{"formula": "Pt4Sn", "sg": "I4/m", "xc": "DFT (PBEsol)", "density of states within about 0.2 eV of the Fermi level [states/eV per atom]": 0.744}
{"formula": "AuGa2AlSb4", "sg": "C2/m", "xc": "r2SCAN+SOC", "density of states within about 0.2 eV of the Fermi level [states/eV per atom]": 0.456}
{"formula": "MgYZn4", "sg": "Immm", "xc": "DFT-LDA", "density of states within about 0.2 eV of the Fermi level [states/eV per atom]": 0.460}
{"formula": "1T-vanadium(IV) sulfide", "sg": "P-3m1", "case": "+1.2% uniaxial strain parallel to [11-20]", "xc": "r2SCAN meta-GGA", "density of states within about 0.2 eV of the Fermi level [states/eV per atom]": 0.344, "mean Fermi velocity [10⁵ m/s]": 1.380, "spin polarisation near the Fermi level [%]": 79.59, "largest spin moment on one atom [μB]": 1.111}
{"formula": "Ba2SbZnN", "sg": "P4/mmm", "xc": "DFT (PBEsol)", "density of states within about 0.2 eV of the Fermi level [states/eV per atom]": 0.543, "shear modulus (Hill average) [GPa]": 26.13, "Young's modulus (Hill average) [GPa]": 65.59, "elastic constant C11 [GPa]": 92.52, "elastic constant C12 [GPa]": 13.04, "elastic constant C13 [GPa]": 23.20}
{"formula": "AgCu2Al4", "sg": "Cmmm", "xc": "r2SCAN meta-GGA", "density of states within about 0.2 eV of the Fermi level [states/eV per atom]": 0.263}
{"formula": "La4Mg3Ga", "sg": "R-3m", "case": "under an applied pressure of 1 GPa", "xc": "r2SCAN+SOC", "density of states within about 0.2 eV of the Fermi level [states/eV per atom]": 1.013}
{"formula": "HfTaB4", "sg": "Immm", "xc": "DFT-LDA", "density of states within about 0.2 eV of the Fermi level [states/eV per atom]": 0.227}
{"formula": "TaNbCu3Ag3", "sg": "P4mm", "xc": "HSE06 hybrid DFT", "density of states within about 0.2 eV of the Fermi level [states/eV per atom]": 0.299}
{"formula": "Ti3Co2Ir3", "sg": "P-62m", "case": "-3.6% uniaxial strain along [0001], other dimensions held", "xc": "HISS", "density of states within about 0.2 eV of the Fermi level [states/eV per atom]": 0.658, "energy relative to the unstrained cell [meV/atom]": 24.34, "uniaxial stress, positive in tension [GPa]": -17.21}
{"formula": "metallic silver", "sg": "Fm-3m", "xc": "v2-sregTM", "density of states within about 0.2 eV of the Fermi level [states/eV per atom]": 0.269, "mean Fermi velocity [10⁵ m/s]": 14.02, "Drude plasma energy (mean over directions) [eV]": 9.069, "resistivity times mean free path, ρλ (mean over directions) [10⁻¹⁶ Ω m²]": 8.542, "observed": "plasma energy 9.2 eV (Drude plasma energy)"}
{"formula": "marcasite FeTe2", "sg": "Pnnm", "case": "at 4.5 GPa", "xc": "DFT-LDA", "density of states within about 0.2 eV of the Fermi level [states/eV per atom]": 0.112}